DFT results

Q: What does HSE06@PBE give for In2GaBAs4 (I-4) ((100)-plane biaxial strain: +2%, cell clamped out of plane)?
A: The theoretical band gap is 0.77 eV.

Q: What does TASK give for antifluorite Li2Te (Fm-3m) (at 1 GPa)?
A: The hole mass (harmonic mean over directions) is 0.556 m_e.

Q: What does DFT (PBEsol) give for OsGe (P213) (ε_biax = +0.8% in the (111) plane)?
A: The theoretical band gap is 0.32 eV.

Task: estimate the MACE-MPA-0 (machine-learned potential) result for Li2Ba2Mg2O5 (P-3m1).
Answer: elastic constant C44 63.92 GPa

Task: estimate the DFT (PBEsol) result for MgInAlO4 (Imma) (+1% [001] uniaxial strain).
Answer: hole mass (harmonic mean over directions) 1.438 m_e, energy relative to the unstrained cell 0.500 meV/atom and uniaxial stress, positive in tension 1.542 GPa

Task: estimate the PET-OMAD-S (machine-learned potential) result for Ti2SiGe (C2/m).
Answer: shear modulus (Hill average) 37.49 GPa, Young's modulus (Hill average) 102.4 GPa, Poisson's ratio (Hill average) 0.365, longitudinal speed of sound in a polycrystal 5.663 km/s, transverse speed of sound in a polycrystal 2.610 km/s and elastic Debye temperature 356.4 K

Task: estimate the r2SCAN meta-GGA result for VWO5 (I4mm).
Answer: formation energy -2.23 eV per atom

Task: estimate the HSE06 hybrid DFT result for ZnGe2SnO5 (P3m1).
Answer: theoretical band gap 0.00 eV

Task: estimate the DFT (PBE) result for H2NiSeO5 (C2/c).
Answer: mean distance from the Ni site to its 6 nearest neighbours 2.083 Å

Task: estimate the mBJ result for Li3Cu5O4 (C2).
Answer: hole mass (harmonic mean over directions) 1.438 m_e

Q: What does PBE+D3 give for ordered CdS0.4Se0.6 (C2/m) (shear strain of +4.5% between the [100] and [010] directions)?
A: The density of states within about 0.2 eV of the Fermi level is 0.102 states/eV per atom.

Q: What does DFT (PBE) give for Li2HOCl (Pnma)?
A: The theoretical band gap is 5.28 eV.

Q: What does TPSS give for Ga2AlSb3 (C2221)?
A: The theoretical smallest direct gap is 0.597 eV.

Task: estimate the CHGNet 0.3.0 (machine-learned potential) result for CoRh2CuAl8 (Cmmm) (-1% biaxial strain in the (100) plane).
Answer: volume 15.9 Å³ per atom

Q: What does DFT (PBEsol) give for ZrHf2N4 (R3m)?
A: The hole mass (harmonic mean over directions) is 0.619 m_e, the shear modulus (Hill average) is 90.85 GPa, the Young's modulus (Hill average) is 240.1 GPa, the elastic constant C11 is 356.1 GPa and the elastic constant C12 is 163.6 GPa.

Task: estimate the SevenNet-0 (machine-learned potential) result for CuGaO2 (copper gallium oxide) (P3m1).
Answer: shear modulus (Hill average) 18.14 GPa, Young's modulus (Hill average) 51.63 GPa, elastic constant C11 146.3 GPa, elastic constant C12 106.8 GPa, elastic constant C13 87.04 GPa and elastic constant C33 150.3 GPa